Formula  Symmetry  Theory  Calculated energy band gap [eV]
NaTbS2  R-3m  PBE0-1/3  4.3